{"compound": "HfZr3OBr4", "space_group": "R3m", "method": "r²SCAN+rVV10", "volume [Å3/atom]": 23.0}
{"compound": "α-MnS", "method": "HSE06", "calculated energy band gap [eV]": 2.94}
{"compound": "K2LiNbO4", "space_group": "Amm2", "method": "r²SCAN", "maximum thickness-mode coupling k_t² for longitudinal bulk acoustic waves [%]": 45.0, "maximum longitudinal piezoelectric coefficient d33 [pC/N]": 62.9, "maximum longitudinal piezoelectric stress coefficient [C/m²]": 3.61, "maximum effective transverse piezoelectric coefficient e31,f [C/m²]": 2.78, "maximum piezoelectric voltage constant g33 [mV m/N]": 143.1, "maximum piezoelectric energy-harvesting FOM (e31,f)²/(ε_0ε_r) [GPa]": 18.4}
{"compound": "Rb(AsF3)(BF4)", "space_group": "R3", "method": "DD-r²SCANH with spin-orbit coupling", "difference between the lowest direct and fundamental band gaps (E_dir − Eg) in DD-r2SCANH [eV]": 0.04}